First-principles data

HgBeSe2 (I-42d, #122), window: 50 300 / HSE06 / strongest infrared line between 50 and 300 cm⁻¹ in HSE06 102 cm⁻¹ / strength of the strongest infrared line between 50 and 300 cm⁻¹ in HSE06 119 km/mol per formula unit / strength per volume of all the infrared lines between 50 and 300 cm⁻¹ in HSE06 2.71 km/mol per Å³ / share of the strongest infrared line between 50 and 300 cm⁻¹ in the strength of all, in HSE06 8 % / highest vibration at Γ, without the longitudinal shift, in HSE06 492 cm⁻¹